DFT results

formula & case & theory & q_Bader(O) for one atom 2.0 Å from the defect center [e] & q_Bader(O) for one atom 2.1 Å from the defect center [e] & q_Bader(Si) for one atom 2.3 Å from the defect center [e] & q_Bader(Si) for one atom 2.7 Å from the defect center [e] & O Bader charge (mean of 2 atoms, 2.9 Å from defect centre) [e] & O Bader charge (mean of 2 atoms, 3.0 Å from defect centre) [e] \\
\hline
α-quartz SiO2 & interstitial Pt, in the q = 0 charge state & r²SCAN & -1.44 & -1.53 & 3.14 & 3.22 & -1.62 & -1.62 \\